With transition-state theory on HSE06-D3(BJ)//r2SCAN+rVV10 (no better than guessing on published processes), we obtain for the initial uptake of HfCl4 after the inhibitor trimethoxy(propyl)silane (100 Pa; a layer with a one-molecule gap in each cell wherever it stays) on a-Si3N4 (4.3 NH2/nm², 4.3 NH/nm²) vs. a-SiO2 (4.1 OH/nm²) (precursor partial pressure 10 Pa) (remark: r2SCAN+rVV10 missed its lab check on sticking probabilities; first steps on ideal surfaces, not a film's selectivity; one patch of a glass that a learned potential made; the slab has a lower form; this approach missed its lab check on selectivity; uptake on Si3N4 may be too high) an orders of magnitude by which the uptake rate on Si3N4 exceeds that on SiO2 at 150 °C of 0.0, an orders of magnitude by which the uptake rate on Si3N4 exceeds that on SiO2 at 250 °C of 0.0 and an orders of magnitude by which the uptake rate on Si3N4 exceeds that on SiO2 at 350 °C of 0.0.